We ran PBEsol ΔSCF on r2SCAN+rVV10 geometries on a surface Ir atom (bonded to 9 Ir, and to I of the adsorbate; 1.2 Å below the adsorbate-free surface's top heavy atom; one of 5 alike) beside reacted TiI4 (split into I3Ti (on Ir and O) and I (on Ir)) on (111) surface of iridium with 25% of its fcc hollows occupied by oxygen in a 2×2 superstructure (coverage 0.98 per nm²) (remark: its lab check passed, but had no case like this; other products may be lower) and found that its Ir 4f7/2 binding energy (referenced to the Fermi level, calibrated to one measured line) is 60.45 eV and its Ir 4f7/2 binding energy shift relative to the substrate peak is -0.35 eV.